First-principles data

rev-vdW-DF2 run on CdS in P3221, on the lattice of HgS finished: mean nearest-neighbour distance = 2.624 Å, mean Cd-site bond distance (CN = 2) = 2.624 Å
LDA (VWN) run on Au3RbSi in R3m, biaxially strained by +1.5% in the (11-20) plane, cell otherwise fixed (remark: doubtful: the gap is so narrow that the bands may be crossed or inverted) finished: computed E_g^dir = 0.178 eV
DFT-HSE06 run on SrCa3Ge4 in Cm, +2% uniaxial strain along [100] finished: computed VBM–CBM gap = 0.00 eV
PBEsol+U run on Mg5S2Te4Zn in Cm finished: electron effective mass m* = 0.19 m_e